[r2SCAN+rVV10] K3Ac3NpS8 [R-3m]: volume per atom = 32 Å³ per atom